Within r2SCAN, ordered K1.5Rb0.5NiO2 in Amm2, orthorhombic (remark: doubtful) is found to have a hole mass (harmonic mean over directions) of 1.881 m_e.
ordered Mg0.5Zn0.5Sc2S4 in F-43m, cubic was studied in mBJ, where its hole mass (harmonic mean over directions) equals 0.671 m_e.
Within PBEsol, Mg2Zn3CdO6 in Cm, monoclinic is found to have a hole mass (harmonic mean over directions) of 0.627 m_e and an energy of mixing from MgZn2O3 and MgCd2O3 in the Cm structure of 11.54 meV/atom.
ordered Ga0.4Al0.6P0.4As0.6 in Cm, monoclinic was studied in PBEsol, where its hole mass (harmonic mean over directions) equals 0.224 m_e, its shear modulus (Hill average) equals 43.75 GPa, its Young's modulus (Hill average) equals 110.3 GPa, its Poisson's ratio (Hill average) equals 0.260 and its Vickers hardness (empirical estimate) equals 6.606 GPa.
half-Heusler lithium zinc phosphide was studied in PBE, where its hole mass (harmonic mean over directions) equals 0.221 m_e.
Within mBJ, ordered Sn0.25Ge0.25Si0.5O2 in P1, triclinic (remark: doubtful) is found to have a hole mass (harmonic mean over directions) of 4.956 m_e.
ordered K0.5Rb0.5AlGeO4 in P3, trigonal was studied in PBE (remark: doubtful), where its hole mass (harmonic mean over directions) equals 2.401 m_e.
A freestanding sheet of ordered Hf0.75Zr0.25S2 was studied in r2SCAN, where its hole mass (harmonic mean over directions) equals 0.272 m_e.
Within PBEsol, YAlSc2In2N6 in C2 (remark: doubtful) is found to have a hole mass (harmonic mean over directions) of 0.774 m_e.
Within PBE, ordered ZnTe0.25Se0.75 in P-43m, cubic is found to have a hole mass (harmonic mean over directions) of 0.196 m_e, a shear modulus (Hill average) of 25.40 GPa, a Young's modulus (Hill average) of 65.54 GPa, an elastic constant C11 of 73.61 GPa, an elastic constant C12 of 41.38 GPa and an elastic constant C44 of 34.45 GPa.
Within PBEsol, Hf3Si3N8 in C2 (remark: doubtful) is found to have a hole mass (harmonic mean over directions) of 1.330 m_e.
PbHg2SeTe2 in Cm was studied in PBEsol, where its hole mass (harmonic mean over directions) equals 0.516 m_e.
Within PBEsol+D3(BJ), ZnSiCS in R3m, rhombohedral is found to have a hole mass (harmonic mean over directions) of 0.478 m_e.
ordered Na0.5Li0.5Se0.75S0.25 in P3m1, trigonal was studied in revPBE, where its hole mass (harmonic mean over directions) equals 1.455 m_e.
Within PBEsol, ordered In0.5Al1.5O3 in R3, rhombohedral is found to have a hole mass (harmonic mean over directions) of 2.101 m_e.
Within PBEsol, CdZrN2 in R-3m (remark: doubtful) is found to have a hole mass (harmonic mean over directions) of 0.595 m_e.
A sheet of Hf2SnS6 in C2/m (1 layer) was studied in optB88-vdW, where its hole mass (harmonic mean over directions) equals 0.429 m_e.
Within LDA, Cs2Rb2WSeO6 in P3, trigonal (remark: doubtful) is found to have a hole mass (harmonic mean over directions) of 1.017 m_e.
Within PBE, Sc2AlInO6 in R3 is found to have a hole mass (harmonic mean over directions) of 1.647 m_e, a shear modulus (Hill average) of 78.01 GPa, a Young's modulus (Hill average) of 203.9 GPa, a highest zone-centre vibration of the computed cell of 627.9 cm⁻¹, an energy of mixing from ScInO3 and ScAlO3 in the R3c structure of 22.70 meV/atom and a Poisson's ratio (Hill average) of 0.307.
GeSb2Se4 in R3m, rhombohedral was studied in rev-vdW-DF2 (remark: doubtful: the gap is so narrow that the bands may be inverted), where its hole mass (harmonic mean over directions) equals 0.168 m_e.
Within PBEsol, ordered AlP0.8As0.2 in Imm2, orthorhombic is found to have a hole mass (harmonic mean over directions) of 0.437 m_e.
Within r²SCAN+D3(BJ), In2SeS in R3m is found to have a hole mass (harmonic mean over directions) of 0.247 m_e.
Within LDA, ordered Sr0.5Ca0.5HfO2F2 in Pm, monoclinic (remark: doubtful) is found to have a hole mass (harmonic mean over directions) of 5.788 m_e.
A freestanding sheet of ordered WS1.5Se0.5 in Cm, monoclinic (2 layers) was studied in LDA, where its hole mass (harmonic mean over directions) equals 0.954 m_e.